Simulation summary

alpha-quartz GeO2 (space group P3121), F on O's site next to Y on Ge's site, charge -2, atom: Y with 4 O at 2.11 to 3.01 Å and 1 F at 2.23 Å, part of the defect; HSE06 ΔSCF on r2SCAN geometries (remark: such values missed their lab check, which had only other elements); core-level Y 3d binding-energy shift (relative to Y on Ge's site at charge -1) -0.35 eV
HfZrO4 (space group No. 7), Y–Y complex (YHf–YZr), polar orthorhombic phase, Hf and Zr in alternate (001) planes, charge 0, atom: Y with 7 O at 2.17 to 2.38 Å, part of the defect; PBEsol ΔSCF on r2SCAN geometries (remark: such values missed their lab check, which had only other elements); core-level Y 3d binding-energy shift (relative to Y on Hf's site at charge -1) 0.17 eV
α-Al2O3, Ge–Y complex (GeAl–YAl), charge -1, atom: Y with 9 O at 2.05 to 3.07 Å, part of the defect; HSE06 ΔSCF on r2SCAN geometries (remark: such values missed their lab check, which had only other elements); core-level Y 3d binding-energy shift (relative to Y on Al's site at charge 0) -0.40 eV